First-principles data

Within PBEsol, La3Ir2 (R-3) is found to have a volume of 25.6 Å³/atom. As2TeSe2 (C2/m) was studied in HSE06, where its theoretical least direct gap equals 1.27 eV and its theoretical band gap with spin-orbit coupling equals 1.06 eV. As measured, As2TeSe2 (amorphous) has an optical gap of 1.0 eV (298 K, photon energy where absorption coefficient is about 8 cm-1, optical transmission).